PtGe2 in I4/mmm by DFT (LDA) (remark: doubtful: it includes the strain energy of another functional's geometry) → energy relative to the Pnnm structure 396.0 meV/atom
arsenopyrite-type CoSb2 by DFT-PBE (remark: doubtful: it includes the strain energy of another functional's geometry) → energy relative to the Pnnm structure -10.18 meV/atom
FeSe2 in Pa-3 by revTPSS (remark: doubtful: it includes the strain energy of another functional's geometry) → energy relative to the Pnnm structure 11.79 meV/atom
InSe in Pnnm, initial structure: P21/c by DFT-PBEsol → energy relative to the Pnnm structure -0.29 meV/atom
1T-CoTe2 by LDA (VWN) (remark: doubtful: it includes the strain energy of another functional's geometry) → energy relative to the Pnnm structure -8.87 meV/atom
orthorhombic InS in Pnnm, initial structure: P21/c by WC (remark: doubtful: it includes the strain energy of another functional's geometry) → energy relative to the Pnnm structure 0.01 meV/atom
P2TeO8 in C2/m by DFT (LDA) (remark: doubtful: it includes the strain energy of another functional's geometry) → energy relative to the Pnnm structure 33.82 meV/atom
CdCl2 in Pbcn by LDA (VWN) (remark: doubtful: it includes the strain energy of another functional's geometry) → energy relative to the Pnnm structure 1.48 meV/atom
fluorite-type SrCl2, Pbcn starting configuration by MS2 → energy relative to the Pnnm structure -48.62 meV/atom
pyrite-type FeTe2 by rev-vdW-DF2 → energy relative to the Pnnm structure 36.43 meV/atom
rutile-type CaBr2 in P42/mnm by SevenNet-0+D3(BJ) (machine-learned potential) → energy relative to the Pnnm structure 3.17 meV/atom
FeSb2 in Pnnm, input symmetry: Pnn2, No. 34 by DFT-PBEsol → energy relative to the Pnnm structure 0.00 meV/atom
Al2SiO5 in Cmcm by DFT-r2SCAN → energy relative to the Pnnm structure 107.7 meV/atom